Simulation summary

Fe3PtCo2 in Cmmm was studied in DFT-PBEsol, where its electronic density of states near the Fermi level (within about 0.2 eV) equals 1.119 states/eV per atom, its electron spin polarization in an energy window around E_F equals -41.58 % and its highest spin magnetic moment among all atomic sites equals 2.607 Bohr magnetons.

KLiZnSe2 in I-4m2 was studied in PET-OMAD-S (machine-learned potential), where its elastic stiffness coefficient c44 equals 8.90 GPa, its ν (Hill average) equals 0.266, its polycrystalline P-wave velocity equals 3.486 km/s, its transverse acoustic velocity v_T in polycrystalline form equals 1.969 km/s and its elastic Debye temperature θ_D equals 230.9 K.

Within DFT-PBEsol, CaIrRuGe2 in I-4m2 is found to have a bulk elastic modulus of 126 GPa.

CSnZr₂ in R-3m, No. 166 was studied in MACE-MPA-0 (machine-learned potential), where its enthalpy of formation equals -0.80 eV atom⁻¹.

Al₅Pt in P-3m1, No. 164 was studied in hybrid DFT (HSE06), where its bulk elastic modulus equals 103 GPa.

HfPdZn₂ in F-43m, No. 216 was studied in DFT (LDA), where its minimum optical phonon frequency ω_min at the Γ point (imaginary modes negative) equals 131.1 cm^-1.

BC₄LiN₄ in P-43m, No. 215 was studied in hybrid DFT (HSE06), where its calculated minimum direct band gap equals 8.167 eV.

CMoNbRu in P-6m2, No. 187 was studied in PET-OMAD-S (machine-learned potential), where its elastic stiffness coefficient c44 equals 73.99 GPa, its ν (Hill average) equals 0.323, its polycrystalline P-wave velocity equals 6.478 km/s, its transverse acoustic velocity v_T in polycrystalline form equals 3.313 km/s and its elastic Debye temperature θ_D equals 469.5 K.

Within WC, AlGeRu₂ in P4/mmm, No. 123 (remark: doubtful: it includes the strain energy of another functional's geometry) is found to have an energy of mixing ΔE_mix (reference states: RuAl and RuGe, both in space group Pm-3m) of -35.47 meV per atom.

LaTa2Ir2 in I4/mmm was studied in DFT-PBEsol, where its resistivity–mean free path product in the basal plane equals 10.53 10⁻¹⁶ Ω m², its ρ × λ parallel to the c axis equals 19.04 10⁻¹⁶ Ω m², its ν (Hill average) equals 0.344, its polycrystalline P-wave velocity equals 4.171 km/s, its transverse acoustic velocity v_T in polycrystalline form equals 2.032 km/s and its elastic Debye temperature θ_D equals 247.2 K.

In3Au4Zn in P4/mmm was studied in DFT-PBEsol, where its electronic density of states near the Fermi level (within about 0.2 eV) equals 0.393 states/eV per atom.

Ga₂H₆Ra in R3m, No. 160 was studied in DFT-PBEsol (remark: doubtful), where its direction-averaged hole mass m_h (harmonic mean) equals 1.100 m_e.

Within MVS, MgAg2GeS4 in P-42m is found to have a CBM effective mass of 0.33 m_e.

AtCl₂Li₃ in Imm2, No. 44 (under biaxial strain of -2.4% in the (001) plane) was studied in r²SCAN+D3(BJ), where its calculated energy gap equals 3.70 eV.

Ag₂AlCu in Pmmm, No. 47 was studied in DFT-PBEsol, where its electronic density of states near the Fermi level (within about 0.2 eV) equals 0.278 states/eV per atom, its average Fermi velocity equals 11.07 10⁵ m/s, its Hill shear modulus equals 31.71 GPa, its Young's modulus (Voigt–Reuss–Hill average) equals 87.73 GPa, its direction-averaged ω_p equals 8.391 eV and its direction-averaged ρλ equals 8.450 10⁻¹⁶ Ω m².

Within DFT-PBEsol, FeMn₂Ti₃ in P4/mmm, No. 123 (under biaxial strain of -1.5% in the (001) plane) is found to have a lattice strain Δd/d_0 of the (001) planes of 0.895 %.

BiCd₂O₆Sb in R-3, No. 148 (in the unit cell of Zn₂BiSbO₆) was studied in HISS, where its calculated minimum direct band gap equals 4.211 eV.

Within DFT-PBEsol, CdPbSSe in P6₃mc, No. 186 (in the unit cell of HgCdSSe) is found to have a minimum optical phonon frequency ω_min at the Γ point (imaginary modes negative) of -35.51 cm^-1.

As₂SiTa₃Zr₃ in P-62m, No. 189 was studied in SevenNet-0 (machine-learned potential) (remark: without LO-TO splitting), where its highest optical phonon frequency at Γ equals 374 cm^-1.

Mg4CdTe5 in I-4m2 was studied in DFT (r2SCAN), where its average volume per atom equals 34.0 Å3/atom.

Within DFT-PBEsol, LaO₃Y in P2₁/m, No. 11 (remark: without LO-TO splitting) is found to have a highest optical phonon frequency at Γ of 596 cm^-1.

Bi₂CaZr in R-3m, No. 166 (-2.4% uniaxial deformation along [1-100]) was studied in PET-OMat-S (machine-learned potential), where its average volume per atom equals 30.2 Å3/atom.

Ag₅Ba₂S₆Y in C2/m, No. 12 was studied in DFT-PBEsol, where its calculated energy gap equals 1.09 eV.

O₃Sr₂Zn in Imm2, No. 44 was studied in r²SCANh, where its calculated energy gap equals 2.58 eV.